DFT results

At the DFT (PBE) level, a nanosheet of Cr2ICl5 (remark: doubtful: the cell and its end members may not have kept one structure) shows a ΔE_mix vs. isostructural 2D CrCl3 and 2D CrI3 of 10.80 meV atom⁻¹.